DFT results

PBEsol gives the (110) surface of Al$_{3}$Cu$_{4}$W (P4/mmm) (7.8 Å thick) a surface energy per unit area of 1.54 J m-2.

PET-MAD-S 1.6 (machine-learned potential) predicts that the (100) surface of BiPd$_{4}$Pt$_{4}$ (I4/mmm) (8.5 Å thick) has a surface energy per unit area of 1.67 J m-2.

N12 gives the (11$\bar{2}$0) surface of La$_{4}$Te$_{3}$S (R$\bar{3}$m) (10.9 Å thick) (remark: doubtful: it includes the strain energy of another functional's geometry) a surface energy per unit area of 0.76 J m-2.

HSE03 gives the (100) surface of NiNbO4 (C2/m) (11.4 Å film) (remark: doubtful: it includes the strain energy of another functional's geometry) a surface energy per unit area of 0.91 J m-2.

PBEsol gives the (311) surface of VCo3 (Pm-3m) (4.2 Å film) (remark: doubtful: the cells may differ in a second way, such as a distortion that only some of them made, so their differences needn't come from the stated change) a surface energy per unit area of 3.37 J m-2.

HSE06 predicts that the (010) surface of Li2Ba2ThS5 (C2/m) (8.4 Å film) has a surface energy per unit area of 0.72 J m-2.

PBEsol+D3(BJ) gives the (100) surface of In$_{2}$S$_{3}$ (Imm2) (11.8 Å thick) (remark: doubtful: it includes the strain energy of another functional's geometry) a surface energy per unit area of 0.59 J m-2.

PET-MAD-S 1.6 (machine-learned potential) predicts that the (100) surface of SnIn$_{2}$ZnSb$_{4}$ (I$\bar{4}$2m) (16.0 Å thick) has a surface energy per unit area of 0.74 J m-2.

r2SCAN predicts that the (110) surface of Cu$_{7}$Ag$_{2}$ (Immm) (8.4 Å thick) has a surface energy per unit area of 1.33 J m-2.

vdW-DF-cx gives the (10$\bar{1}$0) surface of ReO$_{3}$ (P6/mmm) (9.3 Å thick) (remark: doubtful: it includes the strain energy of another functional's geometry) a surface energy per unit area of 1.28 J m-2.

PBEsol gives the (101) surface of Al$_{2}$ZnSe$_{4}$ (I$\bar{4}$2m) (14.6 Å thick) a surface energy per unit area of 0.60 J m-2.

WC gives the (010) surface of Pd2Au3Sn2 (C2/m) (8.7 Å film) a surface energy per unit area of 1.26 J m-2.

PBEsol gives the (001) surface of PBr$_{5}$ (Pbcm) (8.4 Å thick) a surface energy per unit area of 0.07 J m-2.

HSE06 gives the (100) surface of Zr2Sb (I4/mmm) (8.2 Å film) (remark: doubtful: it includes the strain energy of another functional's geometry) a surface energy per unit area of 1.64 J m-2.

rVV10 gives the (110) surface of Cu$_{4}$Ni$_{4}$Pt (I4/mmm) (10.7 Å thick) (remark: doubtful: it includes the strain energy of another functional's geometry) a surface energy per unit area of 2.08 J m-2.

GAM gives the (110) surface of Hf2Au3 (I4/mmm) (9.8 Å film) (remark: doubtful: it includes the strain energy of another functional's geometry) a surface energy per unit area of 1.41 J m-2.

rev-vdW-DF2 gives the (110) surface of InRh$_{2}$Y$_{3}$ (P4/mmm) (9.5 Å thick) (remark: doubtful: it includes the strain energy of another functional's geometry) a surface energy per unit area of 1.24 J m-2.

SevenNet-l3i5 (machine-learned potential) predicts that the (010) surface of SnCu$_{2}$S$_{3}$ (Imm2) (22.8 Å thick) has a surface energy per unit area of 0.22 J m-2.

HSE06 predicts that the (001) surface of RhCu$_{2}$Se$_{4}$ (P2/m) (5.7 Å thick) (remark: doubtful: it includes the strain energy of another functional's geometry) has a surface energy per unit area of 0.47 J m-2.

EAM (force field) predicts that the (100) surface of AgMo$_{5}$ (P2/m) (10.7 Å thick) has a surface energy per unit area of 2.43 J m-2.

r2SCAN predicts that the (010) surface of Ga$_{2}$Zn$_{2}$Au$_{7}$ (Imm2) (12.4 Å thick) has a surface energy per unit area of 0.60 J m-2.

HSE06 predicts that the (110) surface of AgPdY$_{2}$ (P4/mmm) (19.8 Å thick) (remark: doubtful: it includes the strain energy of another functional's geometry) has a surface energy per unit area of 1.00 J m-2.

vdW-DF3-opt2 predicts that the (001) surface of Sn$_{2}$AgAu (P2$_{1}$/m) (21.1 Å thick) (remark: doubtful: it includes the strain energy of another functional's geometry) has a surface energy per unit area of 0.64 J m-2.

PBEsol gives the (101) surface of RuCaB (P4/nmm) (10.6 Å thick) a surface energy per unit area of 1.31 J m-2.